compound & space group & case & theory & remark & result & experiment \\
\hline
chalcopyrite CuInS2 & I-42d & - & PBEsol & - & a 5.484 Å; cell length c 11.05 Å; mass density 4.845 g cm⁻³; mean nearest-neighbour distance 2.334 Å; closest atom–atom distance 2.283 Å & a = 5.528, c = 11.08 Å (chalcopyrite, 298 K), density = 4.74 g/cm³ (roquesite, chalcopyrite type, from X-ray cell) \\
Ta$_3$MoCo$_2$(110) surface & #42 & 6.4 Å thick & PBE & - & N(E) within ~0.2 eV of E$_F$ 1.198 states/eV per atom & - \\
LiAlF4 & - & (110) film, about 9 Å thick, with Br for the outermost F & r2SCAN & - & electron affinity 2.44 eV & - \\
SnGeSe$_2$ & #26 & freestanding sheet, layer count 2 & rev-vdW-DF2 & doubtful & electron affinity 4.16 eV & - \\